DFT results

| Crystal | Symmetry | Theory | Result |
|---|---|---|---|
| CoPdGe2 | #26 | r2SCAN | elastic constant C11 185 GPa; elastic constant C12 104 GPa; elastic constant C13 111 GPa; elastic constant C22 215 GPa; elastic constant C23 93.8 GPa; elastic constant C33 233 GPa |
| CuSeF | #12 | r2SCAN+rVV10 | maximum local spin magnetic moment μ_spin within a sphere 0.21 μB |
| Li2C2N8·2H2O | #2 | r2SCAN+rVV10 | energy above the hull (EAH) 181 meV/atom; cohesive energy 4.48 eV per atom; mass density 1.75 g/cm³ |
| CrMn2AsN | #121 | r2SCAN | Mn quadrupolar coupling constant C_Q (absolute value) 66.1 MHz; highest-frequency Mn NQR line 19.6 MHz; principal component of the electric field gradient at the nitrogen site 0.00 ×10²¹ V/m² |
| Na4PuMo4O16 | #88 | r2SCAN | energy above the hull (EAH) 0.0 meV/atom; cohesive energy 5.40 eV per atom; mass density 4.33 g/cm³; E_form (SOC) -2.381 eV per atom |
| K2MgU3O11 | #167 | r2SCAN | calculated minimum direct band gap with spin-orbit coupling 1.56 eV |
| Zr6FeZn | #139 | r2SCAN | G 42.3 GPa; tensile modulus 111 GPa; Poisson's coefficient ν 0.32; mass density 6.79 g/cm³; bulk modulus (K) 101 GPa; universal anisotropy index (5G_V/G_R + K_V/K_R − 6) 0.53 |
| La5Mg8Si8 | #12 | r2SCAN | formation energy -0.54 eV per atom |
| Li2TeCl6 | #162 | r2SCAN+rVV10 shifted to the HSE06 gap | refractive index for 589 nm light polarised normal to the c axis 2.27; refractive index along the c axis at 589 nm 2.20 |
| La2NHTe | #119 | r2SCAN | V/N 22.0 Å^3/atom |
| La2Co3NiSi4 | #115 | r2SCAN | number of 3d electrons per nickel atom in filled states 8.9; occupied Ni 3d band center relative to the Fermi level -2.36 eV; number of 3p electrons per silicon atom in filled states 3.0; occupied Si 3p band center relative to the Fermi level -3.27 eV |
| Zr2Cu5Zn5 | #47 | r2SCAN | bare conduction-electron plasma energy E_p 4.27 eV; lowest bare plasma energy over all polarisations 3.63 eV; lowest volume plasmon energy E_p 13.63 eV; plasmonic FOM (−Re ε/Im ε) at 633 nm 0.60; solar absorptance at zero transmittance 38 %; visible transmittance T_vis at a film thickness of 10 nm 34 % |
| RbTl3Ce2Se6 | #12 | r2SCAN+rVV10 | mean net atomic charge of Rb from Bader analysis 0.78 e; mean net atomic charge of Tl from Bader analysis 0.56 e; mean net atomic charge of Ce from Bader analysis 1.82 e; mean net atomic charge of Se from Bader analysis -1.02 e |
| La2MgIr4Ge3 | #115 | r2SCAN | formation energy -0.82 eV per atom |
| BiInO2 | #194 | r2SCAN | ε_1 at 633 nm -1.8; optical dielectric constant (imaginary part, 633 nm) 1.9 |
| C5H2Br2S3 | #14 | r2SCAN+rVV10 shifted to the HSE06 gap | direct-transition absorption onset at α = 1 × 10⁴ cm⁻¹ 3.96 eV; calculated absorption threshold measured from the band-gap energy 0.21 eV; direct-transition absorption onset at α = 10 × 10⁴ cm⁻¹ 4.14 eV; linear absorption coefficient (direct transitions, 589 nm) 0.00 per μm; theoretical maximum power conversion efficiency of a 0.5 μm thick solar cell from direct absorption 0.1 % |
| AgHgF4 | I4/mcm | r2SCAN | number of 4d electrons per silver atom in filled states 9.3; centre of gravity of the occupied Ag 4d states with respect to the top of the valence band -2.28 eV; number of 5d electrons per mercury atom in filled states 9.9; centre of gravity of the occupied Hg 5d states with respect to the top of the valence band -4.15 eV; number of 2p electrons per fluorine atom in filled states 5.7; centre of gravity of the occupied F 2p states with respect to the top of the valence band -3.16 eV |
| TlMnSbSe3 | P21/m | r2SCAN+rVV10 | number of 6s electrons per thallium atom in filled states 1.9; centre of gravity of the occupied Tl 6s states with respect to the top of the valence band -4.71 eV; number of 6p electrons per thallium atom in filled states 1.0; number of 3d electrons per manganese atom in filled states 5.4; centre of gravity of the occupied Mn 3d states with respect to the top of the valence band -2.84 eV; number of 5s electrons per antimony atom in filled states 1.9 |
| BaIn2P2 | #166 | r2SCAN with spin–orbit coupling | spin splitting of the valence band 0.00 meV; spin-splitting coefficient α_VB 0.00 eV Å; spin splitting of the conduction band 0.00 meV; conduction-band spin-splitting coefficient α 0.00 eV Å |
| NiPtTeO6 | #102 | r2SCAN+U | number of 3d electrons per nickel atom in filled states 8.2; centre of gravity of the occupied Ni 3d states with respect to the top of the valence band -2.76 eV; number of 5d electrons per platinum atom in filled states 7.6; centre of gravity of the occupied Pt 5d states with respect to the top of the valence band -3.83 eV; number of 5s electrons per tellurium atom in filled states 0.8; centre of gravity of the occupied Te 5s states with respect to the top of the valence band -10.74 eV |
| C5H22B11NSn | #2 | r2SCAN+rVV10 | closest H–C contact distance 1.09 angstrom; closest H–B contact distance 1.19 angstrom; closest N–C contact distance 1.29 angstrom; closest N–B contact distance 1.55 angstrom; closest Sn–C contact distance 2.11 angstrom |
| RuIr | Pmma | r2SCAN | D(E_F) 0.87 per eV per atom |
| Zr2ON2 | #1 | r2SCAN | G 99.7 GPa; tensile modulus 259 GPa; Poisson's coefficient ν 0.30; mass density 5.76 g/cm³; bulk modulus (K) 213 GPa; universal anisotropy index (5G_V/G_R + K_V/K_R − 6) 0.03 |
| Na2Sr3CeO6 | #12 | r2SCAN | principal component of the electric field gradient at the sodium site 0.56 ×10²¹ V/m²; EFG asymmetry parameter η at the Na site 0.29; Na quadrupolar coupling constant C_Q (absolute value) 1.40 MHz; highest-frequency Na NQR line 0.710 MHz; principal component of the electric field gradient at the cerium site -5.42 ×10²¹ V/m²; EFG asymmetry parameter η at the Ce site 0.37 |